Simulation summary

- intermetallic La₄FeZn₃ (space group P4/mmm): DFT (r2SCAN) ΔEf -0.14 eV atom⁻¹